Calculated properties

Crystal & Symmetry & System & Theory & Result \\
\hline
TaW3S7Te & P1 & I substituting for S (site 3 of 7), 1 in 14 & rVV10 & density of states N(E) averaged over approximately E$_{F}$ ± 0.4 eV 0.207 states/eV per atom \\
ordered Hf$_{0.5}$Ti$_{0.5}$SeTe & P3m1, #156 & I dopant on a Te site (ITe) (site 2 of 4), 1 out of 12 & vdW-DF2 & density of states N(E) averaged over approximately E$_{F}$ ± 0.4 eV 0.479 states/eV per atom \\
Ti$_{4}$NiAg & P4/mmm, #123 & - & DFT (r2SCAN) & density of states N(E) averaged over approximately E$_{F}$ ± 0.4 eV 0.708 states/eV per atom; G$_{Hill}$ 55.99 GPa; Hill-averaged Young's modulus 147.4 GPa; elastic stiffness coefficient c$_{11}$ 226.7 GPa; elastic stiffness coefficient c$_{12}$ 67.18 GPa; elastic stiffness coefficient c$_{13}$ 114.3 GPa \\
HfRhCoIn & I$\bar{4}$m2, #119 & Ni dopant on a Co site (NiCo), 1 out of 8 & DFT-PBEsol & density of states N(E) averaged over approximately E$_{F}$ ± 0.4 eV 0.595 states/eV per atom; spin polarisation in the vicinity of the Fermi level 4.15 %; total spin moment m$_{s}$ of the cell 2.034 Bohr magnetons; maximum local spin moment 1.030 Bohr magnetons \\
YZnSn & P6$_{3}$/mmc, #194 & Bi dopant on a Sn site (BiSn), 1 out of 12 & r2SCAN+SOC & density of states N(E) averaged over approximately E$_{F}$ ± 0.4 eV 0.221 states/eV per atom \\
TaNbCu3Al3 & P4mm & neutral Cu vacancy defect (next to 4 Al, 4 Cu and 4 Nb), 32-atom simulation cell & rev-vdW-DF2 & density of states N(E) averaged over approximately E$_{F}$ ± 0.4 eV 0.541 states/eV per atom \\
Ba$_{2}$ZnGa$_{3}$Al$_{4}$ & P$\bar{4}$m2, #115 & - & optPBE-vdW & density of states N(E) averaged over approximately E$_{F}$ ± 0.4 eV 0.303 states/eV per atom \\
Pd$_{5}$Ag & P4/mmm, #123 & - & hybrid DFT (HSE06) & density of states N(E) averaged over approximately E$_{F}$ ± 0.4 eV 0.918 states/eV per atom \\
Ni$_{3}$AuC & Pm$\bar{3}$m, #221 & Ga dopant on an Au site (GaAu), 1 out of 8 & MS-PBEl & density of states N(E) averaged over approximately E$_{F}$ ± 0.4 eV 0.834 states/eV per atom; spin polarisation in the vicinity of the Fermi level -8.71 %; maximum local spin moment 0.146 Bohr magnetons \\
ReTe$_{2}$ & Pa$\bar{3}$, #205 & - & DFT-PBEsol & density of states N(E) averaged over approximately E$_{F}$ ± 0.4 eV 1.044 states/eV per atom \\
ordered SnSe$_{1.5}$Te$_{0.5}$ & Cc, #9 & - & rev-vdW-DF2 & density of states N(E) averaged over approximately E$_{F}$ ± 0.4 eV 0.438 states/eV per atom \\
Zr$_{4}$NbZn$_{5}$ & P4/mmm, #123 & neutral vacancy on the Zn sublattice (VZn) (site 3 of 3), supercell of 40 atoms & vdW-DF2 & density of states N(E) averaged over approximately E$_{F}$ ± 0.4 eV 0.737 states/eV per atom \\
TaNiSi & P-62m & neutral Ta vacancy, 27-atom cell & DFT-PBEsol & density of states N(E) averaged over approximately E$_{F}$ ± 0.4 eV 0.592 states/eV per atom \\
CoPtNiSi6 & P3m1, trigonal & - & LAK & density of states N(E) averaged over approximately E$_{F}$ ± 0.4 eV 0.152 states/eV per atom \\
TaSn3SSe7 & Pm & - & r2SCAN+rVV10 & density of states N(E) averaged over approximately E$_{F}$ ± 0.4 eV 0.185 states/eV per atom \\
Ca$_{3}$Pd$_{9}$B$_{2}$Sn & P$\bar{3}$m1, #164 & Zr dopant on a Ca site (ZrCa) (12-fold site), 1 out of 6 & DFT (r2SCAN) & density of states N(E) averaged over approximately E$_{F}$ ± 0.4 eV 0.331 states/eV per atom \\
GeSiC$_{3}$ & Cm, #8 & neutral Si on the Ge site (SiGe) (4-fold site), supercell of 30 atoms & hybrid DFT (HSE06) & density of states N(E) averaged over approximately E$_{F}$ ± 0.4 eV 0.085 states/eV per atom \\
Ag$_{3}$Sn$_{4}$ & P$\bar{1}$, #2 & Au dopant on an Ag site (AuAg) (10-fold site), 1 out of 15 & DFT (LDA) & density of states N(E) averaged over approximately E$_{F}$ ± 0.4 eV 0.377 states/eV per atom \\
CaCuAl & P31m & - & OFR2 & density of states N(E) averaged over approximately E$_{F}$ ± 0.4 eV 0.532 states/eV per atom \\
La$_{8}$As$_{3}$PSe$_{4}$ & R$\bar{3}$m, #166 & Br dopant on a Se site (BrSe) (site 1 of 2), 1 out of 8 & DFT (r2SCAN) & density of states N(E) averaged over approximately E$_{F}$ ± 0.4 eV 0.441 states/eV per atom \\
PdNi$_{2}$Si$_{4}$ & R$\bar{3}$m, #166 & Ga dopant on a Si site (GaSi) (9-fold site), 1 out of 16 & HSE12 & density of states N(E) averaged over approximately E$_{F}$ ± 0.4 eV 0.205 states/eV per atom \\
ordered Sr$_{0.5}$Ca$_{0.5}$IrSi & P4mm, #99 & Ni dopant on an Ir site (NiIr), 1 out of 8 & DFT (r2SCAN) & density of states N(E) averaged over approximately E$_{F}$ ± 0.4 eV 0.458 states/eV per atom \\
Mo$_{2}$Ir$_{3}$Rh$_{3}$ & P$\bar{6}$m2, #187 & Fe dopant on an Ir site (FeIr), 1 out of 9 & DFT (LDA) & density of states N(E) averaged over approximately E$_{F}$ ± 0.4 eV 0.747 states/eV per atom; spin polarisation in the vicinity of the Fermi level 1.38 %; total spin moment m$_{s}$ of the cell 0.866 Bohr magnetons; maximum local spin moment 1.218 Bohr magnetons \\
CaMg$_{6}$La & P$\bar{6}$m2, #187 & neutral Mg on the La site (MgLa), supercell of 48 atoms & r2SCAN-L & density of states N(E) averaged over approximately E$_{F}$ ± 0.4 eV 0.703 states/eV per atom \\